Simulation summary

- AlBAs2 (P3m1), with the lattice vectors of GaBAs2: r²SCAN calculated direct band gap 0.444 eV